First-principles data

When Mn3CP [Cmcm] is calculated with DFT-PBEsol, the E_form is -0.3 eV atom⁻¹. We ran DFT-PBEsol on the potassium cadmium germanide K2CdGe [Cmcm] (at 3 GPa) and found that its volume per atom is 29 Å³ per atom. When C2N2O3 [Pnma] is calculated with DD-RSH-CAM, the calculated E_g^dir is 7.256 eV. When Ba2CaSeO6 [Fm-3m] is calculated with DFT (LDA), the bulk modulus is 132 GPa. When TaIrCuAl5 intermetallic [P3m1] is calculated with PET-OMat-S (machine-learned potential), the arithmetic mean of the Voigt and Reuss shear moduli is 49.29 GPa, the modulus of elasticity (Hill average) is 131.2 GPa, the C11 is 192.2 GPa, the C12 is 96.66 GPa, the C13 is 95.83 GPa and the C33 is 206.1 GPa. We ran B3LYP on ordered Si0.5Ge0.375Sn0.125 [Pmm2] (+4.5% biaxial strain in the (010) plane) (remark: doubtful) and found that its calculated band gap is 1.0 eV. When Hf2MoPt [P4/mmm] is calculated with optB88-vdW, the volume per atom is 18 Å³ per atom. When Au4CuGa [Cmmm] is calculated with DFT-PBEsol, the Debye temperature from elastic wave velocities is 164.6 K.